Computed values

formula & space group & method & net magnetic moment [μB per atom] \\
\hline
W2Be3B & P6_3/mmc & DFT (PBE) & 0.00 \\